At the rMS-RPBEl level, cubic gallium bismide in Pm-3m, cubic shows a density of states within about 0.2 eV of the Fermi level of 0.540 states/eV per atom and a mean Fermi velocity of 12.28 10⁵ m/s. According to TM, D022-Ni3Ti has a density of states within about 0.2 eV of the Fermi level of 0.770 states/eV per atom and a mean Fermi velocity of 2.258 10⁵ m/s. At the PBEsol level, monoclinic iridium monosilicide in P21/c, monoclinic shows a density of states within about 0.2 eV of the Fermi level of 0.094 states/eV per atom. According to r2SCAN, Ag8Cu in C2/m has a density of states within about 0.2 eV of the Fermi level of 0.241 states/eV per atom. At the vdW-DF-C09 level, tetragonal Cu2PtSc2 in I4/mmm, tetragonal shows a density of states within about 0.2 eV of the Fermi level of 0.390 states/eV per atom. At the PBEsol level, Ge7C in P-43m (+0.8% biaxial strain in the (111) plane) shows a density of states within about 0.2 eV of the Fermi level of 0.093 states/eV per atom, an energy relative to the unstrained cell of 1.338 meV/atom and a mean in-plane stress, positive in tension of 1.452 GPa. According to rev-vdW-DF2, rhombohedral BiScSeTe2 in R-3m, rhombohedral has a density of states within about 0.2 eV of the Fermi level of 0.097 states/eV per atom. At the r²SCAN+SOC level, W in Cccm shows a density of states within about 0.2 eV of the Fermi level of 0.778 states/eV per atom. At the PBEsol level, monoclinic W2As3 in C2/m, monoclinic shows a density of states within about 0.2 eV of the Fermi level of 0.373 states/eV per atom. At the TASK level, Mn4PdPt in Amm2 (on the lattice of Mn4PdNi) shows a density of states within about 0.2 eV of the Fermi level of 0.782 states/eV per atom, a spin polarisation near the Fermi level of 18.08 % and a largest spin moment on one atom of 3.519 μB. At the r2SCAN level, tetragonal Sn3GaIr4La2 in P-4m2, tetragonal shows a density of states within about 0.2 eV of the Fermi level of 0.636 states/eV per atom. According to v2-sregTM, tetragonal PdHf in P4/nmm, tetragonal (-3% biaxial strain parallel to (110)) has a density of states within about 0.2 eV of the Fermi level of 0.773 states/eV per atom and a mean Fermi velocity of 3.001 10⁵ m/s. According to PBEsol, tetragonal Ir3MnLa2As4 in P-4m2, tetragonal has a density of states within about 0.2 eV of the Fermi level of 0.506 states/eV per atom, a spin polarisation near the Fermi level of 11.68 % and a largest spin moment on one atom of 3.133 μB. According to WC, WNb in Cmmm has a density of states within about 0.2 eV of the Fermi level of 0.643 states/eV per atom and a mean Fermi velocity of 7.336 10⁵ m/s. At the SCAN level, orthorhombic Al5NiWTa in Pmm2, orthorhombic shows a density of states within about 0.2 eV of the Fermi level of 0.450 states/eV per atom. At the PBEsol level, tetragonal VScCa2O6 in P4/mmm, tetragonal shows a density of states within about 0.2 eV of the Fermi level of 0.105 states/eV per atom. According to rev-vdW-DF2, tetragonal Zr2GePTe2 in P-4m2, tetragonal has a density of states within about 0.2 eV of the Fermi level of 0.267 states/eV per atom. At the r²SCAN+rVV10 level, rhombohedral Sn2NbS3Se3 in R3, rhombohedral (under 6 GPa pressure) (remark: doubtful: the average over energy may be far from the value at the Fermi level itself, and can even change the other way) shows a density of states within about 0.2 eV of the Fermi level of 0.223 states/eV per atom. According to HSE06, AgSbTe2 in Amm2 has a density of states within about 0.2 eV of the Fermi level of 0.231 states/eV per atom, a mean Fermi velocity of 6.804 10⁵ m/s and an energy relative to the Cmmm structure of 31.43 meV/atom. According to LDA, hexagonal AlCuPtY3Mg3 in P-6, hexagonal (remark: doubtful) has a density of states within about 0.2 eV of the Fermi level of 0.830 states/eV per atom. At the r2SCAN level, monoclinic TaV2C2 in C2/c, monoclinic shows a density of states within about 0.2 eV of the Fermi level of 0.524 states/eV per atom, a shear modulus (Hill average) of 131.1 GPa, a Young's modulus (Hill average) of 332.1 GPa, a Poisson's ratio (Hill average) of 0.267, a longitudinal speed of sound in a polycrystal of 6.708 km/s and a transverse speed of sound in a polycrystal of 3.784 km/s. At the r2SCAN level, TiPdAl in P63/mmc shows a density of states within about 0.2 eV of the Fermi level of 0.711 states/eV per atom. At the rev-vdW-DF2 level, tetragonal Ir4TaCa2Si3 in P-4m2, tetragonal shows a density of states within about 0.2 eV of the Fermi level of 0.593 states/eV per atom. According to SOGGA, tetragonal ZrCoMnSi2 in I-4m2, tetragonal has a density of states within about 0.2 eV of the Fermi level of 0.964 states/eV per atom, a spin polarisation near the Fermi level of -53.20 % and a largest spin moment on one atom of 1.579 μB. According to vdW-DF-C09, tetragonal NiSc5Mg4 in P4/mmm, tetragonal (under uniaxial strain of +2% in the [001] direction) has a density of states within about 0.2 eV of the Fermi level of 1.019 states/eV per atom, an energy relative to the unstrained cell of 1.148 meV/atom and a uniaxial stress, positive in tension of 0.814 GPa. According to rMS-RPBEl, face-centered cubic zirconium has a density of states within about 0.2 eV of the Fermi level of 1.478 states/eV per atom and a mean Fermi velocity of 4.831 10⁵ m/s. According to r2SCAN, tetragonal SnTe3 in P4/nmm, tetragonal (using the PbTe3 cell parameters) (remark: doubtful) has a density of states within about 0.2 eV of the Fermi level of 0.464 states/eV per atom. According to r2SCAN, tetragonal Ag2Pd3 in P4/mmm, tetragonal has a density of states within about 0.2 eV of the Fermi level of 0.745 states/eV per atom. At the SCAN level, Cu3Au-type Ir3Hf (under 2 GPa pressure) shows a density of states within about 0.2 eV of the Fermi level of 0.609 states/eV per atom and a mean Fermi velocity of 5.411 10⁵ m/s. At the r2SCAN level, rhombohedral Ba4O3 in R-3m, rhombohedral (under 2 GPa pressure) shows a density of states within about 0.2 eV of the Fermi level of 0.349 states/eV per atom. At the PBEsol level, monoclinic SnHgSTe in P2/m, monoclinic shows a density of states within about 0.2 eV of the Fermi level of 0.295 states/eV per atom. According to HSE06, Cu2HgPbSe2Te2 in C2 (-1% uniaxial strain along [001]) has a density of states within about 0.2 eV of the Fermi level of 0.080 states/eV per atom.